Calculated properties

When NaMnTiBr6 in P312 is calculated with r2SCAN+U+rVV10, the computed smallest direct gap is 1.62 eV.